r2SCAN predicts that CaCu2Sn2 (space group I4/mmm) has an average volume per atom of 21.3 Å³/atom. HISS predicts that CoNi2Pt3Si3 (space group Imm2) (+0.5% [001] uniaxial strain) has a computed energy gap of 0.00 eV. r2SCAN gives Cd2GeO4 (space group I4/mmm) a median of the energy distribution of optical transitions of 8.470 eV. PBEsol predicts that Si4TaTi (space group P2/c) (biaxially strained by -0.75% in the (100) plane) has a D(E) averaged from about 0.4 eV below to about 0.4 eV above EF of 0.279 states/eV per atom, an E_strain of 1.904 meV per atom and a mean in-plane stress (negative in compression) of -2.970 GPa. PBEsol+DMFT predicts that Ru6CoRh (space group Pm-3) has a largest lasting magnetic moment of any d shell in the paramagnetic regime of 0.553 Bohr magnetons, an instantaneous d-shell moment (maximum over sites) of 1.619 Bohr magnetons and a quasi-particle mass in units of the bare band mass of 1.429. r2SCAN+rVV10 gives PtS10Ti4 (space group C2/m) (biaxially strained by +1% in the (001) plane) a unit-cell parameter a of 29.55 Å, a unit-cell parameter b of 3.484 Å, a lattice parameter c of 5.693 Å, a mass density of 4.007 g/cm^3, an avg. NN distance rNN of 2.412 Å and a shortest Ti nearest-neighbour distance of 2.412 Å. rev-vdW-DF2 predicts that Sc2SeTe2 (space group R3m) (biaxially strained by -1.2% in the (0001) plane) has an E_strain of 2.501 meV per atom and a mean in-plane stress (negative in compression) of -1.183 GPa. rSCAN gives AgAuCl6Cs2 (space group I4/mmm) (+1.6% [001] uniaxial strain) an effective mass of electrons of 0.33 m0.